NbMo2Al (Fm-3m)
functional: DFT (r2SCAN)
formation energy: 0.0 eV per atom

Sc4As3Te (Cmmm)
functional: r2SCAN+rVV10
formation energy: -1.6 eV per atom

Nb2Ta2CaNa2O8 (Amm2)
functional: hybrid DFT (HSE06)
formation energy: -2.5 eV per atom

Al2O3 (C2/m)
functional: DFT (r2SCAN)
formation energy: -3.2 eV per atom
experiment: Al2O3 (rhombohedral, R-3c): formation enthalpy = -1675.7 kJ/mol (298 K)